Computed values

Mo(NH)(PF3)2 bound to the (001) face of β-Mo2N terminated by both molybdenum and nitrogen by rev-vdW-DF2 → nearest surface N distance from adsorbate Mo 2.10 Å, shortest bond between an Mo atom of the adsorbate and an Mo atom of the surface 2.66 Å, nearest surface Mo distance from adsorbate P 3.08 Å, nearest surface Mo distance from adsorbate F 2.23 Å, nearest surface Mo distance from adsorbate N 2.16 Å, maximum Mo-P bond length within the adsorbate 2.38 Å